Simulation summary

Task: estimate the DFT-HSE06 result for Cs2TiBr5I (space group I4mm).
Answer: calculated max. energy gap near E_F 2.276 eV and calculated HOMO-LUMO gap 2.276 eV